At the LAK on r2SCAN geometries level, a Zn atom (bonded to 4 O; 3.96 Å from the defect) at interstitial H (charge -1; as H on metal; nearest metals Ga at 1.6 Å, Zn at 1.8 Å, Ga at 3.0 Å, Ga at 3.3 Å and Zn at 3.4 Å) in non-crystalline In–Ga–Zn oxide with [In]:[Ga]:[Zn] = 1:3:2 (remark: such values missed their lab check; a learned potential made the glass; usually not the lowest form at this charge) shows a ⁶⁷Zn NMR quadrupolar coupling parameter C_Q of 52.4 MHz.
According to LAK on r2SCAN geometries, a Zn atom (bonded to 4 O; to 5 O without the defect; 3.93 Å from the defect) at an O vacancy (charge +2; the missing O was bonded to 2 In and 1 Zn; nearest metals In at 2.0 Å, In at 2.1 Å, Zn at 2.8 Å, Zn at 3.5 Å and Ga at 3.6 Å) in non-crystalline InGaZnO4 (remark: such values missed their lab check; a learned potential made the glass; includes a lasting rearrangement of the glass) has a ⁶⁷Zn NMR quadrupolar coupling parameter C_Q of -34.3 MHz.
At the HSE06 on r2SCAN geometries level, a Zn atom (bonded to 5 O at 1.95 to 2.38 Å) in amorphous In-Ga-Zn oxide (In:Ga:Zn = 1:1:4) (defect-free, quenched sample 3) (remark: such values missed their lab check; a learned potential made the glass) shows a ⁶⁷Zn NMR quadrupolar coupling parameter C_Q of 22.4 MHz.
At the LAK on r2SCAN geometries level, a Zn atom (bonded to 4 O; 2.59 Å from the defect) at interstitial H (charge +1; as a hydroxyl; nearest metals Ga at 2.4 Å, Zn at 2.4 Å, Zn at 2.6 Å, Ga at 3.2 Å and Zn at 3.4 Å) in non-crystalline In–Ga–Zn oxide with [In]:[Ga]:[Zn] = 1:3:6 (remark: such values missed their lab check; a learned potential made the glass; the sign means little, as η is near 1) shows a ⁶⁷Zn NMR quadrupolar coupling parameter C_Q of 33.4 MHz.